compound & case & theory & result \\
\hline
second transition state for Ge–O bond cleavage by aqueous F⁻ in the SiGe cluster model GeH₂(SiH₃)-OH & 3 further explicit waters, etchant at 1 mol/L, associative path; at this point: H transfer & ωB97M-V/SMD//B3LYP-D4 & Ge(central)–O(leaving) Wiberg index 0.30; IAO net charge q(Ge) of the central atom 0.69 e; q_IAO(leaving O) -0.81 e \\
first transition state in the aqueous cleavage of the Ge-O bond of Ge(OH)2F-OSiH3 (a cluster model of SiGe's oxide) by OH⁻ & 3 further explicit waters, etchant at 1 mol/L, associative path; at this point: Ge-O forms and 2 H transfers & ωB97M-V/SMD//B3LYP-D4 & Ge(central)–O(leaving) Wiberg index 0.70; IAO net charge q(Ge) of the central atom 1.75 e; q_IAO(leaving O) -0.98 e; WBI(Ge–O, forming) 0.33 \\
first intermediate in the aqueous cleavage of the Ge-O bond of Ge(OH)F2-OGe(OH)3 (a cluster model of GeO2) by HF with H3O⁺ & 3 further explicit waters, etchant at 1 mol/L, its parts already together, associative path; at this point: adduct & ωB97M-V/SMD//B3LYP-D4 & Ge(central)–O(leaving) Wiberg index 0.66; IAO net charge q(Ge) of the central atom 1.87 e; q_IAO(leaving O) -0.90 e \\
third transition state in the aqueous cleavage of the Ge-O bond of Ge(OH)3-OH by HF with H3O⁺ & 3 further explicit waters, etchant at 1 mol/L, its parts already together, associative path; at this point: Ge-O breaks & ωB97M-V/SMD//B3LYP-D4 & Ge(central)–O(leaving) Wiberg index 0.07; IAO net charge q(Ge) of the central atom 1.84 e; q_IAO(leaving O) -0.78 e \\
second TS in the aqueous Ge-O bond-breaking reaction between H₃PO₄ and the Ge(OH)₃-OGeH₃ cluster model of GeO₂ & 3 further explicit waters, etchant at 1 mol/L, associative path; at this point: H transfer & ωB97M-V/SMD//B3LYP-D4 & Ge(central)–O(leaving) Wiberg index 0.60; IAO net charge q(Ge) of the central atom 1.74 e; q_IAO(leaving O) -0.82 e \\
third transition state in the aqueous cleavage of the Ge-O bond of GeCl2(OH)-OGeH3 (a cluster model of GeO2) by F⁻ & 3 further explicit waters, etchant at 1 mol/L, associative path; at this point: 3 H transfers & ωB97M-V/SMD//B3LYP-D4 & Ge(central)–O(leaving) Wiberg index 0.58; IAO net charge q(Ge) of the central atom 1.49 e; q_IAO(leaving O) -0.91 e \\
first transition state in the aqueous cleavage of the Ge-O bond of Ge(OH)3-OSi(OH)3 (a cluster model of SiGe's oxide) by H3PO4 & 3 further explicit waters, etchant at 1 mol/L, associative path; at this point: Ge-O forms & ωB97M-V/SMD//B3LYP-D4 & Ge(central)–O(leaving) Wiberg index 0.71; IAO net charge q(Ge) of the central atom 1.75 e; q_IAO(leaving O) -0.98 e; WBI(Ge–O, forming) 0.21 \\
third transition state in the aqueous cleavage of the Ge-O bond of GeCl(OH)2-OGeH3 (a cluster model of GeO2) by HF with H3O⁺ & 3 further explicit waters, etchant at 1 mol/L, its parts already together, associative path; at this point: Ge-O breaks & ωB97M-V/SMD//B3LYP-D4 & Ge(central)–O(leaving) Wiberg index 0.07; IAO net charge q(Ge) of the central atom 1.66 e; q_IAO(leaving O) -0.80 e \\
first transition state in the aqueous cleavage of the Ge-O bond of GeCl2(OH)-OGeH3 (a cluster model of GeO2) by acid hydrolysis with H3O⁺ & 3 further explicit waters, etchant at 1 mol/L, associative path; at this point: Ge-O forms & ωB97M-V/SMD//B3LYP-D4 & Ge(central)–O(leaving) Wiberg index 0.83; IAO net charge q(Ge) of the central atom 1.43 e; q_IAO(leaving O) -0.89 e; WBI(Ge–O, forming) 0.09 \\
first intermediate in the aqueous cleavage of the Ge-O bond of Ge(OH)2F-OGe(OH)3 (a cluster model of GeO2) by HF with H3O⁺ & 3 further explicit waters, etchant at 1 mol/L, its parts already together, associative path; at this point: adduct & ωB97M-V/SMD//B3LYP-D4 & Ge(central)–O(leaving) Wiberg index 0.69; IAO net charge q(Ge) of the central atom 1.82 e; q_IAO(leaving O) -0.93 e \\
fourth transition state in the aqueous cleavage of the Ge-O bond of Ge(OH)2F-OGe(OH)3 (a cluster model of GeO2) by acid hydrolysis with H3O⁺ & 3 further explicit waters, etchant at 1 mol/L, associative path; at this point: Ge-O breaks & ωB97M-V/SMD//B3LYP-D4 & Ge(central)–O(leaving) Wiberg index 0.10; IAO net charge q(Ge) of the central atom 1.84 e; q_IAO(leaving O) -0.84 e \\
third intermediate in the aqueous cleavage of the Ge-O bond of GeCl(OH)2-OGeH3 (a cluster model of GeO2) by F⁻ & 3 further explicit waters, etchant at 1 mol/L, associative path; at this point: adduct & ωB97M-V/SMD//B3LYP-D4 & Ge(central)–O(leaving) Wiberg index 0.36; IAO net charge q(Ge) of the central atom 1.61 e; q_IAO(leaving O) -0.79 e; Ge-F WBO (newly formed bond) 0.49 \\
second TS in the aqueous Ge-O bond-breaking reaction between HF and the GeCl₃-OGeH₃ cluster model of GeO₂ & 3 further explicit waters, etchant at 1 mol/L, associative path; at this point: Ge-O forms and H transfer & ωB97M-V/SMD//B3LYP-D4 & Ge(central)–O(leaving) Wiberg index 0.67; IAO net charge q(Ge) of the central atom 1.31 e; q_IAO(leaving O) -0.87 e; WBI(Ge–O, forming) 0.06 \\
the fourth transition state in the aqueous cleavage of the Ge-O bond of GeF3-OGe(OH)3 (a cluster model of GeO2) by H3PO4 & 3 further explicit waters, etchant at 1 mol/L, associative path; at this point: Ge-O breaks & ωB97M-V/SMD//B3LYP-D4 & Ge(central)–O(leaving) Wiberg index 0.13; IAO net charge q(Ge) of the central atom 1.83 e; q_IAO(leaving O) -0.79 e \\
first transition state for Ge–O bond cleavage in Ge(OH)₃-OGe(OH)₃ (GeO₂ cluster model) by NH₃ in water & 3 further explicit waters, etchant at 1 mol/L, associative path; at this point: Ge-N forms & ωB97M-V/SMD//B3LYP-D4 & Ge(central)–O(leaving) Wiberg index 0.74; IAO net charge q(Ge) of the central atom 1.75 e; q_IAO(leaving O) -0.94 e; WBI(Ge–N, forming) 0.12 \\
the first transition state in the aqueous cleavage of the Ge-O bond of GeH2(SiH3)-OH (a cluster model of SiGe) by acid hydrolysis with H3O⁺ & 3 further explicit waters, etchant at 1 mol/L, associative path; at this point: Ge-O forms and H transfer & ωB97M-V/SMD//B3LYP-D4 & Ge(central)–O(leaving) Wiberg index 0.60; IAO net charge q(Ge) of the central atom 0.63 e; q_IAO(leaving O) -0.77 e; WBI(Ge–O, forming) 0.07 \\